hydroxylated (101) surface of α-cristobalite SiO<sub>2</sub> with 4.9 single silanol groups nm⁻², etch step H(g) → H (on its neighbour O), with none of the surface's bonds parted, though O-Si is stretched to 2.3 Å (the first reaction of H• near the Si-O back bond of (*O)2(*S)SiF; S in place of one of the site's O neighbours), 1.63 nm² cell / transition-state theory on rev-vdW-DF2//r2SCAN+rVV10 (remark: r2SCAN+rVV10 missed its lab check on barriers; another bond may react more easily; semilocal DFT tends to lower or remove radicals' barriers) / log10 of the gas-surface reaction rate per open site in s⁻¹ at 1 Torr and 25 °C, gas phase as the initial state -14.6 / log10 of the gas-surface reaction rate per open site in s⁻¹ at 1 Torr and 250 °C, gas phase as the initial state -6.2 / log10 of the gas-surface reaction rate per open site in s⁻¹ at 1 Torr and 600 °C, gas phase as the initial state -1.7
(2×2) reconstruction of clean GaAs(111)B, reaction HCl(g) → Cl* + H* (dissociative adsorption) at two atoms of one trimer (bare As and bare As), 1.66 nm² cell / transition-state theory on rev-vdW-DF2//r2SCAN+rVV10 (remark: r2SCAN+rVV10 missed its lab check on barriers; a lower path may exist) / common logarithm of the barrier-crossing frequency per free site, in s⁻¹, from the gas at 1 Torr and 400 °C -4.1 / common logarithm of the barrier-crossing frequency per free site, in s⁻¹, from the gas at 1 Torr and 550 °C -2.7 / common logarithm of the barrier-crossing frequency per free site, in s⁻¹, from the gas at 1 Torr and 700 °C -1.7 / log10(k/s⁻¹) from the adsorbed state at 400 °C 3.0 / log10(k/s⁻¹) from the adsorbed state at 550 °C 4.7 / log10(k/s⁻¹) from the adsorbed state at 700 °C 5.9
Ge(100)(2×1)-I, one I atop each dimer atom, etch step (*Ge)2(*GeI)GeI + HF(g) → (*Ge)2GeIF + *GeHI (HF breaking the Ge-Ge dimer bond), 1.28 nm² cell / transition-state theory on HSE06-D3(BJ)//r2SCAN+rVV10 (remark: r2SCAN+rVV10 missed its lab check on barriers; a lower path may exist) / log10 of the gas-surface reaction rate per open site in s⁻¹ at 1 Torr and 25 °C, gas phase as the initial state -32.1 / log10 of the gas-surface reaction rate per open site in s⁻¹ at 1 Torr and 250 °C, gas phase as the initial state -17.0 / log10 of the gas-surface reaction rate per open site in s⁻¹ at 1 Torr and 600 °C, gas phase as the initial state -8.9 / log10(k/s⁻¹) from the adsorbed state at 25 °C -26.7 / log10(k/s⁻¹) from the adsorbed state at 250 °C -10.5
hydroxylated β-Ga2O3(010), with 5.8 terminal OH and 5.8 bridging OH per nm², reaction O-ZnMe* + H2O → O-Zn(OH)* + CH4 (co-reactant's ligand exchange; following O-H* + ZnMe2 → O-ZnMe* + CH4; the grafted Zn is bonded to one O and two OH of the surface), 1.37 nm² cell / transition-state theory on rev-vdW-DF2//r2SCAN+rVV10 (remark: r2SCAN+rVV10 missed its lab check on barriers) / common logarithm of the barrier-crossing frequency per free site, in s⁻¹, from the gas at 1 Torr and 100 °C -3.8 / common logarithm of the barrier-crossing frequency per free site, in s⁻¹, from the gas at 1 Torr and 200 °C -2.8 / common logarithm of the barrier-crossing frequency per free site, in s⁻¹, from the gas at 1 Torr and 300 °C -2.1 / common logarithm of the barrier-crossing frequency per free site, in s⁻¹, from the gas at 1 Torr and 400 °C -1.6 / log10(k/s⁻¹) from the adsorbed state at 100 °C -1.2 / log10(k/s⁻¹) from the adsorbed state at 200 °C 1.7
Si(100)-(2×1), with one Cl on each dimer atom, etch step (*Si)2(*SiCl)SiCl + CF3(g) → (*Si)(*SiCl)SiCl(CF3) + *Si• (CF3• breaking the Si-Si back bond), 1.18 nm² cell / transition-state theory on rev-vdW-DF2//r2SCAN+rVV10 (remark: r2SCAN+rVV10 missed its lab check on barriers; a higher saddle may lie on the way; a lower path may exist; semilocal DFT tends to lower or remove radicals' barriers) / log10 of the elementary-step rate per free surface site in s⁻¹ from the gas at p = 1 Torr and T = 25 °C -11.3 / log10 of the elementary-step rate per free surface site in s⁻¹ from the gas at p = 1 Torr and T = 250 °C -6.0 / log10 of the elementary-step rate per free surface site in s⁻¹ from the gas at p = 1 Torr and T = 600 °C -3.0 / log10(k/s⁻¹) for barrier crossing from the adsorbed state at 25 °C -2.2
hydrogen-passivated Si<sub>0.5</sub>Ge<sub>0.5</sub>(100)-2×1 surface with a single H bonded to every dimer atom, etch step (*Ge)(*Si)(*SiH)Ge(OH) + H2O(g) → (*Si)(*SiH)Ge(OH)2 + *GeH (H2O breaking the Ge-Ge back bond), at the Ge that starts bonded to O at 1.81, Si at 2.40, Si at 2.47 and Ge at 2.45 Å, whose 2.45 Å bond breaks, 1.22 nm² cell / transition-state theory on rev-vdW-DF2//r2SCAN+rVV10 (remark: r2SCAN+rVV10 missed its lab check on barriers; one random arrangement of the alloy) / log10 of the elementary-step rate per free surface site in s⁻¹ from the gas at p = 1 Torr and T = 25 °C -18.5 / log10 of the elementary-step rate per free surface site in s⁻¹ from the gas at p = 1 Torr and T = 250 °C -9.9 / log10 of the elementary-step rate per free surface site in s⁻¹ from the gas at p = 1 Torr and T = 600 °C -5.2 / log10(k/s⁻¹) for barrier crossing from the adsorbed state at 25 °C -15.7 / log10(k/s⁻¹) for barrier crossing from the adsorbed state at 250 °C -4.3 / log10(k/s⁻¹) for barrier crossing from the adsorbed state at 600 °C 1.8
(-111)-oriented β-ZrF<sub>4</sub> surface, ligand transfer F* + SiBr4 → Br* + SiFBr3, which hands Br to a top Zr atom (originally bonded to 6 F), 1.80 nm² cell / transition-state theory on RPBE//r2SCAN+rVV10 (remark: r2SCAN+rVV10 missed its lab check on barriers) / log10 of the gas-surface reaction rate per open site in s⁻¹ at 1 Torr and 150 °C, gas phase as the initial state -18.0 / log10 of the gas-surface reaction rate per open site in s⁻¹ at 1 Torr and 250 °C, gas phase as the initial state -14.6 / log10 of the gas-surface reaction rate per open site in s⁻¹ at 1 Torr and 350 °C, gas phase as the initial state -12.3
β-phase Si<sub>3</sub>N<sub>4</sub>(0001) with mixed surface termination, 6.0 NH<sub>2</sub> plus 6.0 NH per nm², etch step (*N)2GeF2 + HF(g) → (*N)GeF3···*NH (HF adding across the Ge-N back bond; once the site has reacted with 1 HF; Ge in place of the reacting Si atom; the site also has a dative bond to *NH2), 1.50 nm² cell / transition-state theory on RPBE//r2SCAN+rVV10 (remark: r2SCAN+rVV10 missed its lab check on barriers) / log10 of the gas-surface reaction rate per open site in s⁻¹ at 1 Torr and 250 °C, gas phase as the initial state -1.5 / log10 of the gas-surface reaction rate per open site in s⁻¹ at 1 Torr and 600 °C, gas phase as the initial state -0.1 / log10(k/s⁻¹) from the adsorbed state at 25 °C -3.3 / log10(k/s⁻¹) from the adsorbed state at 250 °C 3.4 / log10(k/s⁻¹) from the adsorbed state at 600 °C 7.0